Calculated properties

* GaN, As atom occupying a N lattice site next to a Zn atom occupying a Ga lattice site, defect charge of -1: r2SCAN meta-GGA (remark: such values missed their lab check) initial-state N 1s binding-energy shift from the perfect crystal (mean over 3 atoms 2.5 Å from the defect's centre) -0.88 eV, initial-state N 1s binding-energy shift from the perfect crystal (one atom 3.2 Å from the defect's centre) -0.47 eV
* h-BN [#194], C atom occupying a B lattice site next to a N-site vacancy, expt. lattice, Q = -2: r2SCAN meta-GGA (remark: such values missed their lab check) initial-state N 1s binding-energy shift from the perfect crystal (one atom 3.4 Å from the defect's centre) -1.59 eV, initial-state N 1s binding-energy shift from the perfect crystal (one atom 3.5 Å from the defect's centre) -2.16 eV, initial-state N 1s binding-energy shift from the perfect crystal (one atom 3.6 Å from the defect's centre) -2.13 eV, initial-state N 1s binding-energy shift from the perfect crystal (one atom 3.7 Å from the defect's centre) -2.21 eV
* wurtzite AlN [P63mc], Hf on Al's site next to Sc on Al's site, charge +1: r2SCAN meta-GGA (remark: such values missed their lab check) initial-state N 1s binding-energy shift from the perfect crystal (one atom 1.3 Å from the defect's centre) 0.74 eV, initial-state N 1s binding-energy shift from the perfect crystal (one atom 2.0 Å from the defect's centre) 0.57 eV, initial-state N 1s binding-energy shift from the perfect crystal (mean over 2 atoms 2.6 Å from the defect's centre) 0.74 eV, initial-state N 1s binding-energy shift from the perfect crystal (mean over 2 atoms 3.1 Å from the defect's centre) 0.10 eV, initial-state N 1s binding-energy shift from the perfect crystal (one atom 3.5 Å from the defect's centre) 0.87 eV, initial-state N 1s binding-energy shift from the perfect crystal (one atom 4.2 Å from the defect's centre) 0.81 eV